Calculated properties

Within CHGNet 0.3.0 (machine-learned potential), Ca6CrSO7 (F-43m, #216) is found to have a lowest optical phonon at the zone centre (negative if imaginary) of 10.26 cm⁻¹.
Na6PNbS8 (P-4m2) was studied in SevenNet-l3i5 (machine-learned potential), where its lowest optical phonon at the zone centre (negative if imaginary) equals 19.30 cm⁻¹.